Simulation summary

- Ho2Nb3Ge4 (Pnma): r2SCAN meta-GGA electrons per atom (filled shells, Ho 5d) 2.3, band centre from the Fermi level (filled shells, Ho 5d) -2.47 eV, electrons per atom (filled shells, Nb 4d) 4.3, band centre from the Fermi level (filled shells, Nb 4d) -2.03 eV, electrons per atom (filled shells, Ge 4s) 1.3, band centre from the Fermi level (filled shells, Ge 4s) -9.00 eV